| Crystal | System | Theory | Remark | Result |
|---|---|---|---|---|
| amorphous phase of InGaZnO$_4$ (270 K/ps quench) | O atom (bonded to 1 In and 2 Ga; 3.34 Å from the defect) at an O vacancy holding one H (charge +1; as H on metal; the missing O was bonded to 2 In and 2 Ga; nearest metals Ga at 1.8 Å, In at 2.1 Å, Ga at 2.3 Å, In at 2.5 Å and In at 3.6 Å) | HSE06 on r2SCAN geometries | such values missed their lab check; a learned potential made the glass | ¹⁷O C_Q 5.85 MHz |
| a-InGaZnO (In:Ga:Zn = 10:1:1) | O atom (bonded to 4 In; 3.93 Å from the defect) at an O vacancy holding one H (charge -1; as H on metal; the missing O was bonded to 4 In; nearest metals In at 1.7 Å, In at 1.9 Å, In at 2.2 Å, In at 3.1 Å and In at 3.7 Å) | DFT-r2SCAN | such values missed their lab check; a learned potential made the glass; it may ionize in a larger cell; metals trap two of the electrons, and in HSE06 such forms are almost never as stable as charge +1 | ¹⁷O C_Q 1.77 MHz; η$_Q$ 0.52 |
| amorphous Ga-Zn-O with Ga:Zn = 1:2 | O atom (bonded to 1 Ga and 3 Zn at 1.86 to 2.21 Å), defect-free, quenched sample 2 | LAK on r2SCAN geometries | such values missed their lab check; a learned potential made the glass | ¹⁷O C_Q 1.77 MHz |
| amorphous Ga-Zn-O with Ga:Zn = 5:1 | O atom (bonded to 2 Ga and 1 Zn at 1.77 to 1.88 Å), defect-free, quenched sample 2 | r2SCAN with semicore states | such values missed their lab check; a learned potential made the glass | ¹⁷O C_Q 5.13 MHz |
| a-InGaZnO (In:Ga:Zn = 4:2:3) | O atom (bonded to 4 In; 3.95 Å from the defect) at interstitial H (charge +1; as a hydroxyl; nearest metals Zn at 2.4 Å, Zn at 2.5 Å, Ga at 2.6 Å, In at 2.7 Å and In at 2.8 Å) | HSE06 on r2SCAN geometries | such values missed their lab check; a learned potential made the glass | ¹⁷O C_Q -2.45 MHz |
| amorphous In-Ga-O with In:Ga = 1:2 | O atom (bonded to 2 In and 2 Ga; 2.51 Å from the defect) at an O vacancy (charge 0; the missing O was bonded to 1 In and 2 Ga; nearest metals Ga at 1.6 Å, Ga at 1.7 Å, In at 2.2 Å, In at 3.3 Å and Ga at 3.5 Å) | HSE06 on r2SCAN geometries | such values missed their lab check; a learned potential made the glass | ¹⁷O C_Q 2.73 MHz |
| a-InGaZnO (In:Ga:Zn = 1:2:1) | O atom (bonded to 1 In and 2 Ga; 3.25 Å from the defect) (the lower in coupling of 2 such) at an O vacancy (charge +2; the missing O was bonded to 2 In and 1 Ga; nearest metals Ga at 2.0 Å, In at 2.0 Å, In at 2.9 Å, In at 3.4 Å and Ga at 3.5 Å) | HSE06 on r2SCAN geometries | such values missed their lab check; a learned potential made the glass; includes a lasting rearrangement of the glass | ¹⁷O C_Q 6.08 MHz |
| a-InGaZnO (In:Ga:Zn = 1:3:2) | O atom (bonded to 2 Ga and 1 Zn; 3.95 Å from the defect) at interstitial H (charge +1; as a hydroxyl; nearest metals Ga at 2.5 Å, Zn at 2.7 Å, In at 2.8 Å, Ga at 3.4 Å and Ga at 3.4 Å) | DFT-r2SCAN | such values missed their lab check; a learned potential made the glass | ¹⁷O C_Q 4.61 MHz; η$_Q$ 0.54 |
| a-InGaZnO (In:Ga:Zn = 5:1:3) | O atom (bonded to 2 In and 2 Zn at 1.98 to 2.24 Å), defect-free, quenched sample 4 | HSE06 on r2SCAN geometries | such values missed their lab check; a learned potential made the glass; the sign means little, as η is near 1 | ¹⁷O C_Q 1.68 MHz |
| amorphous In-Ga-O with In:Ga = 1:1 | O atom (bonded to 1 In and 2 Ga; 3.47 Å from the defect) at interstitial H (charge +1; as a hydroxyl; nearest metals Ga at 2.5 Å, Ga at 2.6 Å, In at 2.7 Å, In at 3.0 Å and In at 3.0 Å) | HSE06 on r2SCAN geometries | such values missed their lab check; a learned potential made the glass | ¹⁷O C_Q 6.70 MHz |
| amorphous In$_2$O$_3$ | O atom (neighbours In at 2.07 Å (which has 4 O), In at 2.13 Å (5 O), In at 2.16 Å (5 O); 2.73 Å from the defect) at an O vacancy holding two H (charge 0; as two H on metals; the missing O was bonded to 4 In; nearest metals In at 2.0 Å, In at 2.1 Å, In at 2.9 Å, In at 3.2 Å and In at 3.6 Å) | LAK on r2SCAN geometries | such values missed their lab check; a learned potential made the glass; the structure isn't a minimum in HSE06 | ¹⁷O C_Q 5.12 MHz; η$_Q$ 0.40 |
| amorphous In-Ga-Zn oxide (In:Ga:Zn = 5:1:6) | O atom (bonded to 1 In, 1 Ga and 1 Zn; 2.96 Å from the defect) at an O vacancy holding one H (charge +1; as H on metal; the missing O was bonded to 1 In, 1 Ga and 1 Zn; nearest metals Ga at 1.8 Å, In at 2.0 Å, Zn at 2.8 Å, In at 3.4 Å and Zn at 3.7 Å) | DFT-r2SCAN | such values missed their lab check; a learned potential made the glass | ¹⁷O C_Q 3.91 MHz; η$_Q$ 0.45 |
| a-InGaZnO (In:Ga:Zn = 2:2:1) | O atom (bonded to 1 In and 2 Ga at 1.85 to 2.27 Å), defect-free, quenched sample 5 | HSE06 on r2SCAN geometries | such values missed their lab check; a learned potential made the glass | ¹⁷O C_Q 5.55 MHz |
| amorphous Ga$_2$O$_3$ | O atom (bonded to 4 Ga; 3.06 Å from the defect) at interstitial H (charge -1; as H on metal; nearest metals Ga at 1.6 Å, Ga at 2.1 Å, Ga at 2.8 Å, Ga at 2.8 Å and Ga at 3.5 Å) | LAK on r2SCAN geometries | such values missed their lab check; a learned potential made the glass; usually not the lowest form at this charge | ¹⁷O C_Q 2.15 MHz |